Calculated properties

## formation of [Ce(C₆H₁₂NO₄)(H₂O)₄]²⁺ and 4 H₂O from [Ce(H₂O)₈]³⁺ and C₆H₁₂NO₄⁻ in aqueous solution, ligand, in any protonation state: bicinate
PBE0-D3(BJ)/SMD//B3LYP-D4 with 12 explicit outer waters results
remark: the same calculation in ωB97M-V/SMD missed its lab check; the method's mean absolute error on like measurements is 3.3 log units
log10 of the binding constant at 25 °C: 10.4